Task: estimate the r²SCAN+rVV10 result for interstitial B in GeAsSe (Pnna) (remark: the spin is unsure; a lower state may be missing).
Answer: B site-projected magnetic moment inside the PAW augmentation sphere, defect charge -2 0.00 μB